molybdenum iron nickel phosphide MoFeNi2P2 (Amm2, No. 38), +1% (001) biaxial strain / PBEsol / average volume per atom 12 Å^3/atom
barium zirconium tin oxide Ba2ZrSnO6 (P4/mmm, No. 123), -0.5% strain applied along the [100] axis / rigid-ion Morse (force field) / average volume per atom 14 Å^3/atom
TaMoIr3Co3 (Amm2), +1.5% biaxial strain in the (010) plane / PBEsol / average volume per atom 13 Å^3/atom
ordered Ge1.5Si1.5N4 (P-6, No. 174), -1.2% (0001) biaxial strain / PBEsol / average volume per atom 11 Å^3/atom